DFT results

Compound & Space group & System & Functional & Remark & Result \\
\hline
ordered Ga$_{0.5}$Al$_{0.5}$Sb & Cm, no. 8 & - & GGA-PBE & - & hole eff. mass (directional harmonic avg.) 0.113 mₑ \\
CdZnSiO$_4$ & Imma, no. 74 & - & GGA-PBEsol & - & hole eff. mass (directional harmonic avg.) 1.019 mₑ \\
Pb2SnHfS6 & Amm2 & on the lattice of Pb2SnTiS6 & r²SCAN & doubtful & hole eff. mass (directional harmonic avg.) 1.607 mₑ \\
B4N3P & Imm2 & - & PBE+D3(BJ) & doubtful & hole eff. mass (directional harmonic avg.) 0.447 mₑ \\
Cu$_2$ZnZrSe$_4$ & I$\bar{4}$2m, no. 121 & - & r²SCAN & doubtful & hole eff. mass (directional harmonic avg.) 1.896 mₑ \\
Ta$_2$S$_5$ & Pmmn, no. 59 & - & GGA-PBE & - & hole eff. mass (directional harmonic avg.) 1.101 mₑ; total energy with respect to the Pmm2 structure -101.7 meV/atom \\
BeZnSeTe & P3m1 & - & GLLB-SC & - & hole eff. mass (directional harmonic avg.) 0.325 mₑ \\
lithium gallium selenide & Pna2$_1$, no. 33 & - & GGA-PBEsol & - & hole eff. mass (directional harmonic avg.) 0.530 mₑ \\